According to HSE06, GaSe2 [P-1] has a theoretical band gap of the monolayer of 1.69 eV.